First-principles data

With DFT-r2SCAN, we obtain for titanium palladium gallium nitride (Ti6PdGaN2) [Amm2, No. 38] a V/N of 14 Å³/atom.
Calculations on intermetallic Cs12Au6Sn (100) [Im-3, No. 204] with RPBE (remark: relaxed again to an a axis 7% longer than its try's) yield an adsorption energy of OH calculated with the RPBE functional of -1.15 eV.
With DFT-r2SCAN, we obtain for intermetallic MnCo2Ga8 [I4/mmm, No. 139] a rigidity modulus of 58 GPa and a Young modulus of 147 GPa.
Calculations on molybdenum boride (Mo5B3) [I4/mcm, No. 140] with DFT-r2SCAN yield a V/N of 12 Å³/atom.
Calculations on the (213) surface of GeTe2 [I4/mcm] with r²SCAN+rVV10 yield a γ_surf of 0.1 J m-2.
Calculations on GaIr3O8 [Immm] with DFT-r2SCAN yield an enthalpy of formation of -1.2 eV/atom.
Calculations on Ti on Cd's site in Mg2CdZnSe4 [I-42m] with the study of a defect in HSE06 (with r²SCAN+rVV10's lattice and size correction) yield a donor ionisation energy EC − ED calculated with HSE06 of 1.02 eV and a deepest defect transition level measured from the nearer of the VBM and CBM (HSE06) of 1.02 eV.
With r²SCAN+U, we obtain for V2SiO4 (100) [Fd-3m, No. 227] a ΔE_H* (anion site) of -0.56 eV.
Calculations on SrSi4O9 [P-6c2, No. 188] with DFT-r2SCAN (remark: with most of the surface rearranged) yield an elongation of the Wulff polyhedron of 1, a Wulff-shape surface energy Σγ_hkl A_hkl/ΣA_hkl of 1.355 J m-2 and an E_f of a 5 nm nanoparticle of -2.943 eV/atom.
With DFT-r2SCAN, we obtain for Ba2MnO4 [I4/mmm] an elongation of the Wulff polyhedron of 1, a degree of flatness of the equilibrium particle shape of 2.084, a percentage of total facet area from the dominant form in the equilibrium morphology of 52 %, a Wulff-shape surface energy Σγ_hkl A_hkl/ΣA_hkl of 0.59 J m-2 and an E_f of a 5 nm nanoparticle of -2.576 eV/atom.
Calculations on CdAlAsSe [R3m, No. 160] with DFT-r2SCAN yield a K0 of 63 GPa.
With r²SCAN+U+rVV10, we obtain for the (11-2) surface of tantalum molybdenum oxide (TaMoO5) [C2/c, No. 15] an E_vac − E_VBM of 7.0 eV.